## Pd₅BiSe₂ (I4/mmm), 2D form, 3L
r²SCAN+D3(BJ) results
work function: 4.8 eV

## YSc₄Pd₅(110) slab (P4/mmm), t_film = 9.4 Å
GGA-PBEsol results
work function: 3.5 eV

## Pt₃Cu(112̄0) slab (R3̄m), t_film = 4.1 Å
AM05 results
work function: 5.0 eV

## V₃WCr(110) slab (C2/m), t_film = 8.7 Å
SG4 results
work function: 3.8 eV

## NbMo₄(100) slab (I4/m), t_film = 3.5 Å
r²SCAN results
work function: 4.2 eV

## Co₂PtNi₈(100) slab (C2/m), t_film = 18.4 Å
GGA-PBEsol results
work function: 4.6 eV

## Mg₂Ag₂In(100) slab (P4/mbm), t_film = 11.3 Å
r²SCAN results
work function: 3.7 eV

## strontium nickelate (SrNiO₃) (Pnma), (001) surface, t_film = 8.0 Å
GGA-PBEsol results
work function: 6.0 eV

## Sc₃FeGa₃Sn₂(101̄0) slab (P6̄2m), t_film = 18.0 Å
GGA-PBEsol results
work function: 3.9 eV

## ZnIn8 (I4/mmm), (101) surface, 8.2 Å film
LDA results
work function: 4.2 eV

## MnMoP2 (P63/mmc), (11-20) surface, 6.4 Å film
r²SCAN results
remark: doubtful: the cell isn't fully relaxed
work function: 4.7 eV

## CaPd2Sn, (001) film, about 11 Å thick (on the ordered crystal's own axes), with Sr for the outermost Ca
GGA-PBEsol results
work function: 2.5 eV

## TaWS₃Te, 2D form
r²SCAN+D3(BJ) results
remark: doubtful
work function: 5.7 eV

## Ti₃Mo₂Pt(110) slab (P4/mmm), t_film = 4.4 Å
r²SCAN+SOC results
work function: 4.4 eV

## MnCoO₄ (C2/m), 2D form, 3L
rVV10 results
remark: doubtful
work function: 7.8 eV

## TiCoAl(110) slab (Cmcm), t_film = 10.9 Å
optB86b-vdW results
work function: 3.6 eV

## HfTa₂SnSe₈ (P2/m), 2D form, 2L
r²SCAN+D3(BJ) results
work function: 5.3 eV

## La6AgIn5, (010) film, about 8 Å thick ({110} on the underlying cubic axes)
WC results
work function: 3.0 eV

## AuCu2 (I4/mmm), (110) surface, 10.8 Å film
r²SCAN+SOC results
work function: 5.0 eV

## Sc₂TaNbGe₂(001) slab (P4̄m2), t_film = 7.4 Å
LDA results
work function: 2.8 eV

## HfPd₄Zn₅(110) slab (P4/mmm), t_film = 8.7 Å
HSE results
work function: 4.5 eV

## Cu₂NiO₃(010) slab (Pmmn), t_film = 14.0 Å
LDA results
remark: not the ground state; doubtful
work function: 5.1 eV

## Heusler HfNi₂Ga(110) slab, t_film = 8.5 Å
r²SCAN+rVV10 results
work function: 4.2 eV

## MgLa3Al, (001) film, about 11 Å thick ({110} on the underlying tetragonal axes), with Lu for the outermost La
WC results
work function: 3.0 eV

## Y₃Sc₇, (100) surface slab, parent-cubic {110} orientation, with a thickness of about 8 Å
HSE results
work function: 3.2 eV

## PtCuAl3 (P3m1), (11-20) surface, 8.4 Å film
GGA-PBEsol results
work function: 4.7 eV

## RuNi₈(110) slab (I4/mmm), t_film = 10.5 Å
r²SCAN results
work function: 4.8 eV

## Sn₆S₂SeTe₃(010) slab (C2/m), t_film = 19.3 Å
GGA-PBEsol results
work function: 4.2 eV

## Hf2Zr2C3 (P-1), (001) surface, 11.2 Å film
HSE results
work function: 3.2 eV

## TiV₃(101) slab (P4/nmm), t_film = 8.7 Å
HSE03 results
work function: 3.6 eV

## Pt2Ag3 (I4/mmm), (101) surface, 8.3 Å film
r²SCAN+SOC results
work function: 4.7 eV

## MgYAu2 (P63/mmc), (10-10) surface, 12.0 Å film
r²SCAN+SOC results
work function: 3.7 eV